Compound & Space group & System & Method & Lattice thermal conductivity along the a axis within a single 100 nm grain [W m⁻¹ K⁻¹] & Single-grain lattice thermal conductivity κ_l (b axis, 100 nm grain) [W m⁻¹ K⁻¹] & Grain-interior phonon thermal conductivity parallel to c at 100 nm grain size [W m⁻¹ K⁻¹] \\
\hline
Ba3Zr2VO9 & C2/m, no. 12 & at a temperature of 300 K & r2SCAN+U & 4.3 & 3.7 & 3.8 \\
CoPtIrO6 & P-31c, no. 163 & at a temperature of 300 K & r2SCAN+U & 8.7 & 8.7 & 4.3 \\
scheelite-type yttrium orthovanadate & - & at a temperature of 300 K & r2SCAN & 5.8 & 5.8 & 4.8 \\
KTlO2 & R-3m & at 300 K & r2SCAN & 4.4 & 4.4 & 2.0 \\
AuS (gold monosulfide) & C2/m, no. 12 & at a temperature of 300 K & r2SCAN+rVV10 & 1.7 & 17 & 7.0 \\
RbV(HPO3)2 & Cmc21 & at 300 K & r2SCAN+U & 2.5 & 2.5 & 0.94 \\
FeGeMoO6 & P42nm, no. 102 & at a temperature of 300 K & r2SCAN+U & 8.8 & 8.8 & 8.3 \\
CdSnSbAs & Cc, no. 9 & at a temperature of 600 K & r2SCAN+rVV10 & 1.3 & 1.2 & 1.2 \\
Sr3CaMn2O5S2 & I-4m2 & at 600 K & r2SCAN & 2.4 & 2.4 & 0.78 \\
GaTaO4 (gallium tantalate) & Pna21, no. 33 & at a temperature of 600 K & r2SCAN & 1.8 & 2.3 & 2.6 \\
Sn3TeSe8 & R-3m, no. 166 & at a temperature of 600 K & r2SCAN+rVV10 & 2.3 & 2.3 & 0.39 \\
T2-MgAl2C2 & P-3m1 & at 300 K & r2SCAN & 14 & 14 & 10 \\
Li7UO6 & R3, no. 146 & at a temperature of 300 K & r2SCAN+U & 2.6 & 2.6 & 3.4 \\
CdBeTe2 & I-42d & at 300 K & r2SCAN+rVV10 & 3.2 & 3.2 & 2.3 \\
Ca2MnO4 & I41/acd & at 300 K & r2SCAN+U & 3.5 & 3.5 & 2.5 \\
Nd3WO6(BO3) & P63, no. 173 & at a temperature of 300 K & r2SCAN & 1.9 & 1.9 & 2.2 \\